{"formula": "AsIn4N3", "sg": "P3m1", "case": "-3.6% [0001] uniaxial strain", "xc": "r²SCAN+D3(BJ)", "uniaxial stress, positive in tension [GPa]": -4.833}